Computed values

- LiSi₂N₃ (Cmc2₁), (110) surface, film 9.2 angstroms in thickness: HSE06@PBE ionization potential (IP) 6.42 eV
- MoSSe (P6₃mc), 2D slab, 2 ML: r²SCAN (remark: doubtful) ionization potential (IP) 4.63 eV